Sr2Pb2CuFeO6 [Pmc21]; r²SCAN+U; shear modulus: 33 GPa; Young's modulus: 86 GPa
NaPrSe2 [R-3m], interstitial Cl; r²SCAN+rVV10 (remark: 4f moments left out); binding energy of one added Cl atom: -0.76 eV; volume that one added Cl atom takes up: 40.9 Å³; change of the cell's net moment with one Cl atom added: 1 μB
orthopyroxene LiInGe2O6; r²SCAN; energy of formation: -1.93 eV per atom
spinel MnSc2S4, (310) slab; learned potential, on a structure that it relaxed and DFT didn't; adsorption energy of CO by a learned potential, on a structure that it relaxed and DFT didn't: -0.62 eV; adsorption energy of H2O by a learned potential, on a structure that it relaxed and DFT didn't: -1.33 eV; adsorption energy of CO less that of H2O by a learned potential, on a structure that it relaxed and DFT didn't: 0.71 eV
InAlN2 [Pmc21]; r²SCAN+rVV10; net moment: 0.00 μB per atom
PtB26N27 [P1]; r²SCAN+rVV10; volume: 9.0 Å³ per atom
AgSbSe [Pnma]; the study of doping limits (r²SCAN+rVV10, against HSE06's band edges); n-type doping limit below the conduction-band bottom: 0.278 eV; p-type doping limit above the valence-band top: -0.55 eV
Mo11FeSi24 [C2], (010) slab; r²SCAN (remark: may be polar); surface energy: 1.92 J/m²